DFT results

r2SCAN run on protactinium chromium silicide Pa₂CrSi₂ [Immm] finished: largest atomic moment = 2.66 μB, magnetisation = 0.00 T, size of the spin polarisation at Fermi level = 0.00 %, lead of parallel spins over the best other order = -4 meV per magnetic atom
r2SCAN run on Mn-Al-Sn compound MnAl₂Sn [P1̄] finished: largest atomic moment = 3.17 μB, lead of parallel spins over the best other order = -97 meV per magnetic atom